{"compound": "monoclinic NbOBr₂Cl", "space_group": "C2, #5", "method": "vdW-DF3-opt2", "total magnetic moment per atom [μB/atom]": 0.00}
{"compound": "rhombohedral HoTm₃O₆", "space_group": "R3, #146", "method": "PBE", "mass per unit volume [g cm⁻³]": 9.01, "ΔE vs. competing phases [meV atom⁻¹]": 50}